Computed values

Task: estimate the r²SCAN result for BaPdIn4 in Cmcm.
Answer: plasma frequency 4.54 eV, rms Fermi velocity 7.31 ×10⁵ m/s, resistivity times mean free path 18.6 ×10⁻¹⁶ Ω m², lowest plasma frequency 3.57 eV, highest plasma frequency 5.63 eV and resistivity times mean free path along best axis 12.3 ×10⁻¹⁶ Ω m²

Task: estimate the r²SCAN result for CdCr2Se3S in Imm2, #44.
Answer: magnetisation 0.46 T

Q: What does r²SCAN give for Ca5Ge3H in I4/mcm?
A: The bulk modulus is 46 GPa.

Q: What does r²SCAN give for Ni2As in P4/nmm, #129?
A: The electrons per atom (filled shells, Ni 3d) is 8.9, the band centre from the Fermi level (filled shells, Ni 3d) is -2.20 eV, the electrons per atom (filled shells, As 4s) is 1.7, the band centre from the Fermi level (filled shells, As 4s) is -12.60 eV, the electrons per atom (filled shells, As 4p) is 3.8 and the band centre from the Fermi level (filled shells, As 4p) is -5.28 eV.